Na2MnTeO6 [R3], V substituting for Mn, 1 in 4 by EV93 => total spin moment ms of the cell 9.997 μB, largest single-site spin moment (m_max) 2.778 μB
Hf₃C₂Sn [#194], neutral missing Sn atom, cell size N_atoms = 36 by r²SCAN => density of states within about 0.4 eV of the Fermi energy 0.312 states/eV per atom
ZrW₂O₈ (zirconium tungstate) [#31], substitutional F on the O site (site 4 of 6), 1/32 substitution by r²SCAN+rVV10 => total spin moment ms of the cell 1 μB, largest single-site spin moment (m_max) 0.374 μB
SrIn₂Bi(100) surface [#59], 7.3 Å slab by r²SCAN => computed band-gap energy 0.00 eV
CoPdP(100) surface [#129], 7.1 Å slab by HSE06 (remark: doubtful: it includes the strain energy of another functional's geometry) => γ_surf 1.84 J/m^2
V3Mo8 [C2/m], Cr substituting for V (site 2 of 2), 1 in 9 by SevenNet-0 (machine-learned potential) => substitutional energy 0.42 eV
NaAlSe2 [C2/m] by HSE06 => computed band-gap energy 3.62 eV
HfPt₂Au, thin film exposing the (110) face, roughly 12 Å in thickness, outermost Au sites occupied by Cu by HSE06 => work function Φ 4.52 eV
B27 titanium monosilicide, substitutional Mg on the Si site, 12.5% Mg doping by PBEsol => density of states within about 0.4 eV of the Fermi energy 0.548 states/eV per atom
Ca₃Al₂O₆ (C3A) [#139] by r²SCAN+D4 => effective mass of electrons 0.62 mₑ
La₂CoAl₈ [#123], neutral missing Al atom (site 3 of 3), relative to the pure elements, supercell of 33 atoms by PBEsol => ΔEf 1.88 eV
K₃Sb₂(110) surface [#15], 19.3 Å slab by PBEsol => computed band-gap energy 0.00 eV
CaZrMn₄Si₄ [#123], substitutional Ga on the Si site (site 2 of 2), 1/16 substitution by HSE06 => density of states within about 0.4 eV of the Fermi energy 0.279 states/eV per atom, total spin moment ms of the cell 61.58 μB, largest single-site spin moment (m_max) 4.050 μB
CaLa₂Zn(001) surface [#71], 12.3 Å slab by HSEsol+SOC => density of states within about 0.2 eV of the Fermi energy 1.030 states/eV per atom
IrNiCu2 [P4mm], (110) surface, 7.4 Å film by PBEsol => work function Φ 5.08 eV
Sr₃HfNb₂O₉ [#123], neutral missing Sr atom (site 1 of 2), cell size N_atoms = 30 by r²SCAN => average outward displacement of the defect's nearest neighbors 0.085 Å, maximum host-atom displacement 0.221 Å
BaSr₃Zn₂(110) surface [#99], 5.5 Å slab by HISS (remark: doubtful: it includes the strain energy of another functional's geometry) => γ_surf 0.40 J/m^2
Cr3Si-type V₃Pt, substitutional Hf on the vanadium site, 16.7% Hf doping by PBEsol+DMFT => maximum dynamically screened moment of a d shell in the paramagnetic state 0.375 μB, instantaneous d-shell moment (maximum over sites) 1.953 μB
4Hb-TaSe2 [P63/mmc], Ga substituting for Ta (site 2 of 2), 1 in 12 by r²SCAN => density of states within about 0.4 eV of the Fermi energy 0.512 states/eV per atom
RbScHgBr₆ [#149], neutral missing Br atom, cell size N_atoms = 27 by PBEsol (remark: doubtful: the moment doesn't fit the electron count, so bands are partly filled on this k-mesh) => total spin moment ms of the cell 0.750 μB, largest single-site spin moment (m_max) 0.245 μB
Ca4Pt3 [R-3m], neutral Pt vacancy (site 2 of 2), 28-atom cell by HSE06 => density of states within about 0.4 eV of the Fermi energy 0.342 states/eV per atom
B2 PdCu [#221], substitutional Hf on the Cu site, 25% Hf doping by PBEsol+SOC (remark: doubtful: the average over energy may be far from the value at the Fermi level itself, and can even change the other way) => density of states within about 0.4 eV of the Fermi energy 0.390 states/eV per atom
D019 WIr₃ by HISS => density of states within about 0.4 eV of the Fermi energy 0.412 states/eV per atom
CsMgBr₃ (caesium magnesium bromide) [#194], (101̄0) surface plane, 19.6 Å slab by LDA => conduction band minimum below the vacuum level 2.11 eV
Cu₂InSe₂S(010) surface [#9], 5.9 Å slab by r²SCAN => γ_surf 0.55 J/m^2
CoPt₅ [#38] by PBEsol => density of states within about 0.4 eV of the Fermi energy 1.382 states/eV per atom, DOS spin polarization near EF -32.70 %, largest single-site spin moment (m_max) 2.135 μB
GeSi₄(001) surface [#141], 20.5-Å-thick slab passivated with hydrogen by r²SCAN => conduction band minimum below the vacuum level 3.95 eV
K₄Ta₃NbO₁₂ [#229], neutral Nb-on-Ta antisite, relative to the pure elements, supercell of 40 atoms by r²SCAN => ΔEf 0.79 eV
Ti₂Co₄Al₃ [#164], neutral missing Al atom (14-fold site), relative to the pure elements, supercell of 36 atoms by r²SCAN (remark: doubtful) => ΔEf 2.20 eV
Zr₂Ti₃V₃N₄ [#6], substitutional C on the N site (next to 2 Ti and 4 V), 1/8 substitution by r²SCAN => density of states within about 0.4 eV of the Fermi energy 0.594 states/eV per atom
CaGaAlS₄ [#15] by HSE06 => computed widest DOS gap near the Fermi level EF 2.768 eV, computed energy separation between the highest filled and lowest empty states 2.768 eV
TiNb₁₄Al [#123], neutral missing Nb atom (site 2 of 5), relative to the pure elements, supercell of 32 atoms by MACE-MPA-0 (machine-learned potential) => ΔEf 2.20 eV